{"formula": "Ba2ThAg2Se5", "sg": "#12", "xc": "vdW-DF2", "calculated band gap [eV]": 1.18}